First-principles data

Q: What does PBE+D4 give for K2CuGaCl6 (Fm-3m) (remark: doubtful)?
A: The density of states N(E) averaged over approximately EF ± 0.2 eV is 0.099 states/eV per atom.

Q: What does SevenNet-l3i5 (machine-learned potential) give for MnCoAgSn (F-43m) (+1.6% uniaxial strain along [111])?
A: The V/N is 16.2 Å³/atom.